Simulation summary

formula; case; theory; remark; mean ICOHP of the intact Si–C back bonds before modification, for surface Si bonded to 1 Cl of the added atoms [eV]; post-modification mean ICOHP of surviving back bonds to C at surface Si bonded to 1 added Cl [eV]
OH/4H-SiC(0001) (one adsorbate on each top Si) after OH → Cl substitution at 3.1 nm⁻²; 0.98 nm² cell; r2SCAN+rVV10; "from a provisional projection; on the hexagonally stacked one of this polytype's two terraces; the starting surface has a lower form"; -7.24; -7.19